Ag3CuIn8 (C222)
functional: DFT (r2SCAN)
lattice parameter along the a axis: 5.534 angstrom
unit cell dimension b: 9.684 angstrom
unit-cell parameter c: 9.710 angstrom
density: 8.333 g/cc
mean nearest-neighbor separation: 2.855 angstrom

orthorhombic VGeSi (Fdd2), uniaxial [100] strain of -0.75%
functional: PET-OMat-S (machine-learned potential)
total energy per atom referenced to zero strain: 0.603 meV/atom
uniaxial stress (tension positive): -1.883 GPa

tetragonal Sr$_{2}$ZrTiO$_{6}$ (strontium zirconium titanium oxide) (I4/m), uniaxial [001] strain of +0.5%
functional: PET-MAD-S 1.6 (machine-learned potential)
atomic volume: 12.9 Å3/atom

orthorhombic AlC$_{2}$N (P222$_{1}$)
functional: rSCAN
calculated E$_{g}$^dir: 0.906 eV

trigonal zinc silicon nitride (P3m1)
functional: SevenNet-l3i5 (machine-learned potential)
atomic volume: 10.8 Å3/atom

rhombohedral TiBiAl$_{2}$O$_{6}$ (titanium bismuth aluminum oxide) (R3), shear strain of +3% between the [11-20] and [1-100] directions
functional: DFT-PBEsol
mean nearest-neighbor separation: 1.933 angstrom
shortest Bi–neighbor distance in the first coordination shell: 2.274 angstrom
largest Bi–ligand distance in the first coordination shell: 2.537 angstrom

tetragonal TaGeSi (I4mm), constrained to the WGeSi lattice
functional: DFT-PBEsol
calculated energy gap: 0.00 eV
expt.: unstrained TaGeSi (phase not stated): band gap 0 eV (metallic, no gap)

orthorhombic Fe$_{6}$Co$_{5}$Ni intermetallic (Cmmm), +0.5% isotropic strain within the (001) plane
functional: DFT (r2SCAN)
net magnetization: 2.34 μ_B/atom

trigonal Ga$_{4}$TeSe$_{2}$S (P3m1), P3m1 chemical order, 0% hetero-pairs
functional: PBE+D3(BJ)
atomic volume: 24.9 Å3/atom

tetragonal MnFeCoNi intermetallic (P4mm)
functional: DFT-PBEsol
atomic volume: 10.3 Å3/atom

tetragonal Sc$_{2}$S$_{2}$Se (I-4m2), at p = 6 GPa
functional: DFT-PBEsol
calculated E$_{g}$^dir: 0.177 eV

InAl$_{2}$GaSe$_{6}$ (indium aluminum gallium selenide), nanosheet
functional: GLLB-SC
calculated E$_{g}$^dir: 1.243 eV